{"compound": "monoclinic ZrO2", "system": "missing oxygen atom next to a substitutional niobium impurity at the zirconium site, charge 0, spin 1/2, on the O site with 4 Zr at a mean 2.21 Å, about C1 symmetry, nucleus: Nb with 6 O at 2.04 to 2.26 Å, part of the defect and with the most spin", "method": "PBEsol on HSE06 geometries", "remark": "not checked against measurements", "⁹³Nb NQCC [MHz]": -74.4}